When CuIr₄ (I4/m) is calculated with HSE06, the C33 is 531.2 GPa, the C44 is 222.3 GPa, the VRH Poisson's ratio is 0.267, the aggregate compressional wave velocity V_P is 5.375 km/s, the isotropic aggregate V_S is 3.029 km/s and the Debye temperature from elastic constants is 420.2 K.
We ran rVV10 on W₂Ta₂O₁₁ (R-3m) and found that its C33 is 40.52 GPa, its C44 is 19.18 GPa and its VRH Poisson's ratio is 0.298.
When Sn₂PtSrSi (I4mm) is calculated with HSE06, the C33 is 131.9 GPa, the C44 is 43.30 GPa, the VRH Poisson's ratio is 0.284, the aggregate compressional wave velocity V_P is 4.117 km/s, the isotropic aggregate V_S is 2.261 km/s and the Debye temperature from elastic constants is 262.9 K.
We ran PBEsol on Hf3TiP4 (P3m1) and found that its C33 is 269.1 GPa, its C44 is 144.9 GPa, its VRH Poisson's ratio is 0.252, its aggregate compressional wave velocity V_P is 5.610 km/s, its isotropic aggregate V_S is 3.230 km/s and its Debye temperature from elastic constants is 416.2 K.
When Al₂CuNiPt₂ (R3m) is calculated with PBEsol, the C33 is 179.9 GPa, the C44 is 5.89 GPa, the VRH Poisson's ratio is 0.481, the aggregate compressional wave velocity V_P is 3.986 km/s, the isotropic aggregate V_S is 0.753 km/s and the Debye temperature from elastic constants is 101.8 K.
When BaTe (P6₃/mmc) is calculated with PBEsol, the C33 is 69.96 GPa, the C44 is 20.95 GPa, the VRH Poisson's ratio is 0.279, the aggregate compressional wave velocity V_P is 3.143 km/s, the isotropic aggregate V_S is 1.741 km/s and the Debye temperature from elastic constants is 166.8 K.
We ran PBEsol on SnAlSrH (P3m1) and found that its C33 is 50.61 GPa, its C44 is 33.58 GPa, its VRH Poisson's ratio is 0.195, its aggregate compressional wave velocity V_P is 4.439 km/s, its isotropic aggregate V_S is 2.732 km/s and its Debye temperature from elastic constants is 323.0 K.
We ran PBEsol on Sn₂Sc₂La₂N (I4/mmm) and found that its C33 is 145.2 GPa, its C44 is 27.84 GPa, its VRH Poisson's ratio is 0.256, its aggregate compressional wave velocity V_P is 4.716 km/s, its isotropic aggregate V_S is 2.700 km/s and its Debye temperature from elastic constants is 310.8 K.
We ran PBEsol on Ga₂Pd₂ScLa (P-3m1) and found that its C33 is 106.7 GPa, its C44 is 6.85 GPa, its direction-averaged ω_p is 3.904 eV, its free-carrier plasma energy in the ab plane is 3.897 eV, its Drude plasma energy ħω_p along the c axis is 3.918 eV and its product of resistivity and electron mean free path, averaged over directions is 15.49 10⁻¹⁶ Ω m².
We ran HSE06 on ZnPtSr₂N (P4/mmm) and found that its C33 is 229.4 GPa, its C44 is 28.89 GPa, its VRH Poisson's ratio is 0.294, its aggregate compressional wave velocity V_P is 3.924 km/s, its isotropic aggregate V_S is 2.119 km/s and its Debye temperature from elastic constants is 248.6 K.
When Ir₂SrAs₂ (I4/mmm) is calculated with PBEsol, the C33 is 109.7 GPa, the C44 is 5.05 GPa and the VRH Poisson's ratio is 0.381.
We ran PBEsol on Y₃CuSi₂Al₃ (P-62m) and found that its C33 is 174.2 GPa, its C44 is 91.38 GPa, its VRH Poisson's ratio is 0.224, its aggregate compressional wave velocity V_P is 6.243 km/s, its isotropic aggregate V_S is 3.724 km/s and its Debye temperature from elastic constants is 462.3 K.